manganese diboride (MnB2) [P6/mmm], same cell size and shape as NbB2; WC; net spin moment 0.97 μB per atom [measured: unstrained MnB2 (AlB2 type, P6/mmm): saturation moment per atom = 0.0833 μB (bulk magnetic measurements)]